DFT results

Within r2SCAN+rVV10, a C atom (bonded to H and C, and to Al of the surface) of intact adsorbed C2H2 on bare, unpassivated (0001) surface of the α polymorph of Al$_2$O$_3$ (coverage 0.73 per nm²) is found to have a bond length C-H of 1.08 Å, a bond length C-C of 1.32 Å, a bond length C-Al (to the surface) of 1.92 Å and a height above the adsorbate-free surface's top heavy atom of 2.2 Å.
A C atom (in C4H10N; bonded to 3 H and C; one of 2 alike) of the adsorbed product of the step SiH2(NEt2)2 → SiH2(NEt2)* + NEt2* on clean (-111)-oriented monoclinic HfO$_2$ surface (coverage 0.76 per nm²) was studied in r2SCAN+rVV10 (remark: the product may have lower forms), where its bond length C-H equals 1.09 Å, its bond length C-C equals 1.53 Å and its height above the adsorbate-free surface's top heavy atom equals 2.7 Å.
Within r2SCAN+rVV10, a C atom (bonded to 3 H and Si; one of 3 alike) of intact adsorbed SiMe3(OMe) on bare TiO$_2$ anatase (101) surface (coverage 0.86 per nm²) is found to have a bond length C-H of 1.09 Å, a bond length C-Si of 1.87 Å and a height above the adsorbate-free surface's top heavy atom of 3.9 Å.
A C atom (bonded to H and 2 C; one of 5 alike) of intact adsorbed aniline on bare bixbyite In2O3(111) (coverage 0.56 per nm²) was studied in r2SCAN+rVV10, where its bond length C-H equals 1.09 Å, its shortest bond length C-C equals 1.39 Å, its longest bond length C-C equals 1.40 Å and its height above the adsorbate-free surface's top heavy atom equals 1.7 Å.
Within r2SCAN+rVV10, a C atom (bonded to H, 2 C and Mo; C-C 1.39 to 1.42 Å, C-Mo 2.42 Å; one of 5 alike) of intact adsorbed Mo(C6H6)2 on bare W(110) (coverage 0.88 per nm²) (remark: partly dissociated, with a bond stretched by over 18%) is found to have a bond length C-H of 1.08 Å and a height above the adsorbate-free surface's top heavy atom of 4.2 Å.
A C atom (in C2H5Zn; bonded to 3 H and C) of the adsorbed product of the step O-H* + ZnEt2 → O-ZnEt* + C2H6 on hydroxyl-covered hexagonal La$_2$O$_3$(0001) bearing 10.0 OH groups per square nanometer (coverage 0.83 per nm²) was studied in r2SCAN+rVV10 (remark: one of several forms of this termination; the surface is metastable, as it has a lower form; the product may have lower forms), where its bond length C-H equals 1.10 Å, its bond length C-C equals 1.54 Å and its height above the adsorbate-free surface's top heavy atom equals 2.9 Å.
Within r2SCAN+rVV10, a C atom (bonded to H, 2 C and Ru, and to Mo of the surface; C-C 1.44 to 1.49 Å, C-Ru 2.18 Å, C-surface Mo 2.46 Å) of intact adsorbed (benzene)(1,3-cyclohexadiene)ruthenium on bare (110)-oriented molybdenum surface (coverage 0.89 per nm²) (remark: partly dissociated, with a bond stretched by over 18%) is found to have a bond length C-H of 1.13 Å and a height above the adsorbate-free surface's top heavy atom of 2.4 Å.
Within r2SCAN+rVV10, a C atom (bonded to 3 H and Si; one of 3 alike) of intact adsorbed SiMe3(OH) on Ru(0001)-p(2×2)-O (θ = 1/4, hcp sites) (coverage 0.99 per nm²) is found to have a bond length C-H of 1.09 Å, a bond length C-Si of 1.85 Å and a height above the adsorbate-free surface's top heavy atom of 2.4 Å.
A C atom (bonded to H, 2 C and Mg; one of 10 alike) of intact adsorbed MgCp2 on (0001) surface of β-Si$_3$N$_4$ with OH and NH coverages of 6.0 and 6.0 nm⁻² (coverage 0.67 per nm²) was studied in r2SCAN+rVV10 (remark: the surface is metastable, as it has a lower form), where its bond length C-H equals 1.08 Å, its bond length C-C equals 1.42 Å, its bond length C-Mg equals 2.40 Å and its height above the adsorbate-free surface's top heavy atom equals 2.2 Å.
A C atom (bonded to H, 2 C and Ru; one of 2 alike) of intact adsorbed tricarbonyl(1,3-cyclohexadiene)ruthenium on bare (111)-oriented copper surface (coverage 1.14 per nm²) was studied in r2SCAN+rVV10 (remark: partly dissociated, with a bond stretched by over 18%; at best metastable, as a reacted form is lower), where its bond length C-H equals 1.08 Å, its shortest bond length C-C equals 1.40 Å, its longest bond length C-C equals 1.51 Å, its bond length C-Ru equals 2.30 Å and its height above the adsorbate-free surface's top heavy atom equals 3.9 Å.
A C atom (in a molecule with no bond to the surface; bonded to 3 H and C; one of 4 alike) of intact adsorbed Zr(NEtMe)4 on α-cristobalite SiO$_2$(101) surface with 2.4 OSi(CH3)3 and 2.4 OH groups per nm² (coverage 0.61 per nm²) was studied in r2SCAN+rVV10 (remark: one of several forms of this termination), where its bond length C-H equals 1.09 Å, its bond length C-C equals 1.52 Å and its height above the adsorbate-free surface's top heavy atom equals 5.6 Å.
A C atom (bonded to 3 H and C; one of 8 alike) of intact adsorbed Ta(NtBu)(NEt2)3 on clean (001)-oriented C54 TiSi$_2$ surface (coverage 0.64 per nm²) was studied in r2SCAN+rVV10 (remark: the thin slab distorts; the surface is metastable, as it has a lower form; partly dissociated, with a bond stretched by over 18%; at best metastable, as a reacted form is lower; a bond of the surface opens), where its bond length C-H equals 1.09 Å, its bond length C-C equals 1.53 Å and its height above the adsorbate-free surface's top heavy atom equals 4.8 Å.
A C atom (in C3H10NOSn; bonded to 3 H and Sn) of the adsorbed product of the step O-SnMe(NMe2)2* + H2O → O-SnMe(NMe2)(OH)* + HNMe2 (earlier: SnMe(NMe2)3 binds at O-H and loses NMe2 as HNMe2) on amorphous InGaZnO4 with 6.9 OH per nm² (coverage 0.86 per nm²) was studied in r2SCAN+rVV10 (remark: one small patch, and a learned potential made the glass; the surface is metastable, as it has a lower form; the product may have lower forms), where its bond length C-H equals 1.09 Å, its bond length C-Sn equals 2.13 Å and its height above the adsorbate-free surface's top heavy atom equals 2.6 Å.
Within r2SCAN+rVV10, a C atom (in C3H10NSi; bonded to 3 H and Si; one of 3 alike) of reacted SiMe3(NHSiMe3) (split into C3H9Si (on Si) and C3H10NSi (on Si)) on bare NiSi(010), in the setting Pnma, whose b is the shortest axis (coverage 0.44 per nm²) (remark: the thin slab distorts; the surface is metastable, as it has a lower form; other products may be lower) is found to have a bond length C-H of 1.09 Å, a bond length C-Si of 1.87 Å and a height above the adsorbate-free surface's top heavy atom of 4.6 Å.
A C atom (in C10H10Ni; bonded to H, 2 C and Ni; one of 8 alike) of reacted NiCp2 (inserted into a surface Si-Si bond) on Si(100)-(2×1) slab with one OH at the same end of every dimer in a row and one H at the opposite end (coverage 0.85 per nm²) was studied in r2SCAN+rVV10 (remark: the surface is metastable, as it has a lower form; other products may be lower), where its bond length C-H equals 1.08 Å, its shortest bond length C-C equals 1.42 Å, its longest bond length C-C equals 1.44 Å, its bond length C-Ni equals 2.06 Å and its height above the adsorbate-free surface's top heavy atom equals 4.0 Å.
A C atom (bonded to 3 H and C) of intact adsorbed EtCOOH on bare (0001)-oriented cobalt surface (coverage 1.19 per nm²) was studied in r2SCAN+rVV10, where its bond length C-H equals 1.09 Å, its bond length C-C equals 1.52 Å and its height above the adsorbate-free surface's top heavy atom equals 3.7 Å.